Calculated properties

With hybrid DFT (HSE06), we obtain for V(Pt)[0] in trigonal Ca6PtRh (space group P-31c) (pure-element reservoirs, 32-atom supercell) (remark: doubtful: it includes the strain energy of another functional's geometry) a defect formation energy of 2.16 eV.
With DFT-PBEsol, we obtain for the (010) surface of monoclinic RbHS (rubidium hydrosulfide) (space group P21/m) (20.2 Å thick layer) a surface energy of 0.20 J/m2.